Computed values

[ωB97M-V//r²SCAN+rVV10] amorphous SiO2 with 4.1×10¹⁴ OH/cm², reaction O-H* + HfCp2Cl2 → O-Hf(C5H5)2Cl* + HCl (HfCp2Cl2 = dichlorobis(cyclopentadienyl)hafnium) at a full inhibitor layer of acetic acid (bound by AcOH + OH* → C2H3O2* + H2O; 3.4 per nm²), less one molecule per cell,, 1.45 nm² cell (remark: not checked against measurements; one patch of a glass that a learned potential made; the separated products may be too high; the slab has a lower form): reaction energy (from the separated reactants to the separated products) = -0.14 eV